| Formula | System | Theory | Remark | Result |
|---|---|---|---|---|
| bare Ru(0001) | reaction CHO2* + H2O → HCOOH + OH* at a full inhibitor layer of HCOOH (bound by HCOOH → CHO2* + ½ H2; 7.6 per nm²), 1.57 nm² cell, gas at 10 Pa | transition-state theory on rev-vdW-DF2//r2SCAN+rVV10 | r2SCAN+rVV10 missed its lab check on layers' densities and losses; other bonds change too | base-10 logarithm of the reverse rate coefficient in s⁻¹ at 250 °C 3.2; −kB d ln k_des/d(1/T) of the gaseous product at 250 °C 0.78 eV; log10(k_des/s⁻¹) of the gaseous product at 250 °C 12.1 |
| a-InGaZnO (In:Ga:Zn = 5:1:3) | O atom (bonded to 3 In and 1 Zn; 2.77 Å from the defect) at an O vacancy holding one H (charge +1; as H on metal; the missing O was bonded to 3 In and 1 Zn; nearest metals In at 2.0 Å, In at 2.2 Å, Zn at 2.2 Å, In at 2.7 Å and In at 3.5 Å) | DFT-r2SCAN | such values missed their lab check; a learned potential made the glass | ¹⁷O C_Q -2.91 MHz; asymmetry ηQ of the quadrupole coupling tensor 0.84 |
| Cl-doped amorphous Ga-Zn-O (one Cl_O, Ga:Zn = 1:5) | mean over sites, Fermi level at the conduction band minimum, against ½Cl2 and ½O2 | HISS | a learned potential made the glass; not checked against measurements | charged-state formation energy (q = +1) 2.46 eV |
| gas-phase ion-pair formation e⁻ + SiPh(OMe) → Si(OMe)⁺ + Ph⁻ + e⁻ | - | B2GP-PLYP-D3(BJ)//ωB97X-D3(BJ) | not checked against measurements | thermochemical onset at 0 K 8.81 eV |